Calculated properties

## HfZrO4 (Pc, No. 7), N(O)–Ta(Hf) complex, ordered alloy, lowest-energy configuration for each charge state
HSE06 hybrid DFT results
remark: the supercell may bias an open shell's anisotropy; not checked against measurements
defect level E(-1/-2) − Ev, hydrostatic strain with ΔV/V₀ = -1.5%: 5.253 eV
defect level E(-1/-2) − Ev, hydrostatic strain with ΔV/V₀ = +1.5%: 5.105 eV
defect level E(-1/-2) − Ev, (001) biaxial strain of -2%: 5.212 eV
defect level E(-1/-2) − Ev, (001) biaxial strain of +2%: 5.078 eV
ε(-1/-2) − E_VBM under [100] uniaxial stress at -1% strain: 5.188 eV
ε(-1/-2) − E_VBM under [100] uniaxial stress at +1% strain: 5.163 eV

## monoclinic ZrO2 (P21/c), Ge on Zr's site next to La on Zr's site, in its lowest form at each charge
HSE06 hybrid DFT results
remark: the pair may not be bound; its two charges lie on unlike sites or axes; not checked against measurements
defect level E(-1/-3) − Ev, hydrostatic strain with ΔV/V₀ = -1.5%: 4.357 eV
defect level E(-1/-3) − Ev, hydrostatic strain with ΔV/V₀ = +1.5%: 4.021 eV
defect level E(-1/-3) − Ev, (001) biaxial strain of -2%: 4.497 eV
defect level E(-1/-3) − Ev, (001) biaxial strain of +2%: 3.898 eV
ε(-1/-3) − E_VBM under [100] uniaxial stress at -1% strain: 4.268 eV
ε(-1/-3) − E_VBM under [100] uniaxial stress at +1% strain: 4.100 eV

## monoclinic HfO2, Ti(Hf)–Li(i) complex, lowest-energy configuration for each charge state
HSE06 hybrid DFT results
remark: the supercell may bias an open shell's anisotropy; not checked against measurements
defect level E(+1/0) − Ev, hydrostatic strain with ΔV/V₀ = -1.5%: 3.389 eV
defect level E(+1/0) − Ev, hydrostatic strain with ΔV/V₀ = +1.5%: 3.341 eV
defect level E(+1/0) − Ev, (001) biaxial strain of -2%: 3.604 eV
defect level E(+1/0) − Ev, (001) biaxial strain of +2%: 3.180 eV
ε(+1/0) − E_VBM under [100] uniaxial stress at -1% strain: 3.397 eV
ε(+1/0) − E_VBM under [100] uniaxial stress at +1% strain: 3.300 eV

## hexagonal GaN, Mn(Ga)–O(N) complex, lowest-energy configuration for each charge state
HSE06 hybrid DFT results
remark: the pair may not be bound; not checked against measurements
defect level E(+2/+1) − Ev, hydrostatic strain with ΔV/V₀ = -1.5%: 0.298 eV
defect level E(+2/+1) − Ev, hydrostatic strain with ΔV/V₀ = +1.5%: 0.284 eV
defect level E(+2/+1) − Ev, (001) biaxial strain of -2%: 0.302 eV
defect level E(+2/+1) − Ev, (001) biaxial strain of +2%: 0.145 eV
Fermi level above EV at which the stable charge state changes between +2 and +1, for the lowest-energy defect orientation at -1% strain under uniaxial stress along [100]: 0.286 eV
Fermi level above EV at which the stable charge state changes between +2 and +1, for the lowest-energy defect orientation at +1% strain under uniaxial stress along [100]: 0.260 eV

## alpha-quartz SiO2 (P3221), C on Si's site next to Ge on Si's site, in its lowest form at each charge
HSE06 hybrid DFT results
remark: the supercell may bias an open shell's anisotropy; not checked against measurements
defect level E(+1/0) − Ev, hydrostatic strain with ΔV/V₀ = -1.5%: 0.858 eV
defect level E(+1/0) − Ev, hydrostatic strain with ΔV/V₀ = +1.5%: 0.962 eV
defect level E(+1/0) − Ev, (001) biaxial strain of -2%: 0.813 eV
defect level E(+1/0) − Ev, (001) biaxial strain of +2%: 1.014 eV
Fermi level above EV at which the stable charge state changes between +1 and 0, for the lowest-energy defect orientation at -1% strain under uniaxial stress along [100]: 0.907 eV
Fermi level above EV at which the stable charge state changes between +1 and 0, for the lowest-energy defect orientation at +1% strain under uniaxial stress along [100]: 0.914 eV

## alpha-Al2O3 (R-3c, No. 167), Ge(Al)–Zr(Al) complex, lowest-energy configuration for each charge state
HSE06 hybrid DFT results
remark: the supercell may bias an open shell's anisotropy; not checked against measurements
defect level E(0/-1) − Ev, hydrostatic strain with ΔV/V₀ = -1.5%: 6.835 eV
defect level E(0/-1) − Ev, hydrostatic strain with ΔV/V₀ = +1.5%: 6.651 eV
defect level E(0/-1) − Ev, (001) biaxial strain of -2%: 7.166 eV
defect level E(0/-1) − Ev, (001) biaxial strain of +2%: 6.121 eV
ε(0/-1) − E_VBM under [100] uniaxial stress at -1% strain: 6.811 eV
ε(0/-1) − E_VBM under [100] uniaxial stress at +1% strain: 6.628 eV

## cubic Y2O3 (Ia-3, No. 206), Sc(Y), lowest-energy configuration for each charge state
HSE06 hybrid DFT results
remark: the supercell may bias an open shell's anisotropy; not checked against measurements
defect level E(+1/0) − Ev, hydrostatic strain with ΔV/V₀ = -1.5%: 0.234 eV
defect level E(+1/0) − Ev, hydrostatic strain with ΔV/V₀ = +1.5%: 0.285 eV
ε(+1/0) − E_VBM at -2% (001) biaxial strain, lowest-energy orientation: 0.305 eV
Fermi level above EV at which the stable charge state changes between +1 and 0, for the lowest-energy defect orientation at -1% strain under uniaxial stress along [110]: 0.266 eV
Fermi level above EV at which the stable charge state changes between +1 and 0, for the lowest-energy defect orientation at +1% strain under uniaxial stress along [110]: 0.268 eV

## monoclinic Ga2O3, Ca(Ga)–Ga(i) complex, lowest-energy configuration for each charge state
HSE06 hybrid DFT results
remark: not checked against measurements
defect level E(+2/0) − Ev, hydrostatic strain with ΔV/V₀ = -1.5%: 4.085 eV
defect level E(+2/0) − Ev, hydrostatic strain with ΔV/V₀ = +1.5%: 3.863 eV
defect level E(+2/0) − Ev, (001) biaxial strain of -2%: 4.366 eV
defect level E(+2/0) − Ev, (001) biaxial strain of +2%: 3.554 eV
ε(+2/0) − E_VBM under [100] uniaxial stress at -1% strain: 4.021 eV
ε(+2/0) − E_VBM under [100] uniaxial stress at +1% strain: 3.922 eV

## wurtzite AlN (P6_3mc, No. 186), Mg(Al)–Zr(Al) complex, lowest-energy configuration for each charge state
HSE06 hybrid DFT results
remark: its two charges lie on unlike sites or axes; not checked against measurements
defect level E(+1/0) − Ev, hydrostatic strain with ΔV/V₀ = -1.5%: 0.206 eV
defect level E(+1/0) − Ev, hydrostatic strain with ΔV/V₀ = +1.5%: 0.244 eV
defect level E(+1/0) − Ev, (001) biaxial strain of -2%: 0.325 eV
defect level E(+1/0) − Ev, (001) biaxial strain of +2%: 0.113 eV
Fermi level above EV at which the stable charge state changes between +1 and 0, for the lowest-energy defect orientation at -1% strain under uniaxial stress along [100]: 0.245 eV
Fermi level above EV at which the stable charge state changes between +1 and 0, for the lowest-energy defect orientation at +1% strain under uniaxial stress along [100]: 0.196 eV